First-principles data

Ag2Al2S3O [Pc] was studied in DFT-LDA, where its atomic volume equals 18 A^3/atom.
ordered InP0.2Sb0.8 [R3m] (+3% biaxial strain in the (0001) plane) was studied in GGA-PBEsol, where its DOS within ~0.2 eV of E_F equals 0.072 states/eV per atom, its total energy per atom referenced to zero strain equals 15.94 meV per atom and its avg. in-plane stress (+ = tension) equals 2.482 GPa.